Computed values

(010)-oriented NiPdSi2 surface (P21/m, #11), 6.8 Å film; PBEsol (remark: doubtful); density of states within about 0.2 eV of the Fermi level 0.437 states/eV per atom
MnP-type IrSi (Pnma), (001) surface, 6.3 Å film; PBEsol; density of states within about 0.2 eV of the Fermi level 0.435 states/eV per atom
(110)-oriented Al3TaTi2 surface (Pmmm, #47), 9.2 Å film; PBEsol; density of states within about 0.2 eV of the Fermi level 0.945 states/eV per atom
(110)-oriented CuNiRu surface (I4mm, #107), 3.7 Å film; PBE; density of states within about 0.2 eV of the Fermi level 1.538 states/eV per atom
NbTiCN (R3m, #160); PBEsol; density of states within about 0.2 eV of the Fermi level 0.337 states/eV per atom
PdSn4 (Ccce); WC; density of states within about 0.2 eV of the Fermi level 0.332 states/eV per atom
NiPtGeSi (P21/m, #11); PBEsol; density of states within about 0.2 eV of the Fermi level 0.355 states/eV per atom
AlY2Si2 (Immm, #71); r2SCAN; density of states within about 0.2 eV of the Fermi level 0.436 states/eV per atom
(11-20)-oriented ZnCuSSe surface (P3m1, #156), 7.6 Å film; PBE; density of states within about 0.2 eV of the Fermi level 0.485 states/eV per atom
(101)-oriented VSb2 surface (I4/mcm, #140), 6.3 Å film; PBEsol; density of states within about 0.2 eV of the Fermi level 0.762 states/eV per atom; spin polarisation near the Fermi level 14.50 %; largest spin moment on one atom 1.244 μB
NiSi, (001)-oriented slab, about 8 Å thick, with Pt for the outermost Ni; PBE; density of states within about 0.2 eV of the Fermi level 0.368 states/eV per atom
Ni2TlSe2 (I4/mmm), (101) surface, 11.0 Å film; PBEsol; density of states within about 0.2 eV of the Fermi level 0.855 states/eV per atom
(110)-oriented rock salt HfN surface (Fm-3m, #225), 4.8 Å film; PBE; density of states within about 0.2 eV of the Fermi level 0.636 states/eV per atom
(110)-oriented W2VSi6 surface (Immm, #71), 8.8 Å film; PBE; density of states within about 0.2 eV of the Fermi level 0.546 states/eV per atom
(010)-oriented Hf2CN surface (Pmmn, #59), 9.2 Å film; PBEsol; density of states within about 0.2 eV of the Fermi level 0.148 states/eV per atom
(11-20)-oriented NbYBe2Si2 surface (P-3m1, #164), 3.7 Å film; PBE; density of states within about 0.2 eV of the Fermi level 0.821 states/eV per atom
Mo (Im-3m), (111) surface, 10.0 Å film; PBE; density of states within about 0.2 eV of the Fermi level 0.779 states/eV per atom
(11-20)-oriented Ca2N surface (R-3m, #166), 5.4 Å film; PBE+D3(BJ); density of states within about 0.2 eV of the Fermi level 0.628 states/eV per atom
ReMoSe4 (Cm, #8); PBE+D3(BJ); density of states within about 0.2 eV of the Fermi level 0.412 states/eV per atom
(010)-oriented Nb2TaC3 surface (Immm, #71), 9.0 Å film; PBE (remark: doubtful: the k-mesh, or the interpolation on it, may be too coarse); density of states within about 0.2 eV of the Fermi level 0.381 states/eV per atom
ZrB2, (11-20)-oriented slab, about 8 Å thick; r2SCAN; density of states within about 0.2 eV of the Fermi level 0.392 states/eV per atom
(110)-oriented tetragonal LaC2 surface, 11.2 Å film; PBE; density of states within about 0.2 eV of the Fermi level 0.376 states/eV per atom
GeBiTe2 (R-3m, #166); BLYP; density of states within about 0.2 eV of the Fermi level 0.499 states/eV per atom; mean Fermi velocity 9.648 10⁵ m/s
(111)-oriented HgPt3 surface (Pm-3m, #221), 6.9 Å film; r²SCAN+rVV10 (remark: doubtful); density of states within about 0.2 eV of the Fermi level 1.035 states/eV per atom
MoCoSi (F-43m), (110) surface, 5.8 Å film; RPBE; density of states within about 0.2 eV of the Fermi level 0.591 states/eV per atom; largest spin moment on one atom 0.005 μB
AuCuSn2 (P-3m1); PBEsol; density of states within about 0.2 eV of the Fermi level 0.321 states/eV per atom; mean Fermi velocity 11.35 10⁵ m/s; shear modulus (Hill average) 32.03 GPa; Young's modulus (Hill average) 86.18 GPa; elastic constant C11 123.0 GPa; elastic constant C12 82.91 GPa
Ni2Cu (I4/mmm), (100) surface, 3.7 Å film; PBEsol (remark: doubtful); density of states within about 0.2 eV of the Fermi level 1.258 states/eV per atom
ordered NbAs0.5P0.5 (Imm2, #44); r2SCAN (remark: doubtful); density of states within about 0.2 eV of the Fermi level 0.159 states/eV per atom; mean Fermi velocity 3.312 10⁵ m/s
MnP, (001)-oriented slab, about 9 Å thick; PBEsol (remark: doubtful: a missing or small moment may come from starting with too little spin, or none); density of states within about 0.2 eV of the Fermi level 1.291 states/eV per atom
(100)-oriented B27 TiSi surface, 12.9 Å film; rVV10; density of states within about 0.2 eV of the Fermi level 0.555 states/eV per atom
Au (Im-3m), (110) surface, 7.0 Å film; PW91; density of states within about 0.2 eV of the Fermi level 0.311 states/eV per atom
1T-NiTe2 (P-3m1), (10-10) surface, 6.7 Å film; PBEsol (remark: doubtful: the k-mesh, or the interpolation on it, may be too coarse); density of states within about 0.2 eV of the Fermi level 0.352 states/eV per atom